Computed values

crystal; theory; remark; valence band offset Ev(HfNI) − Ev(InOBr) [eV]
monolayer InOBr stacked on monolayer HfNI; r²SCAN+rVV10 with HSE06 band edges; this method failed a lab check: barrier for holes; 2.74